DFT results

formula, space group, theory, volume [Å³ per atom]
Ho2ZnS4, Pnma, r2SCAN, 24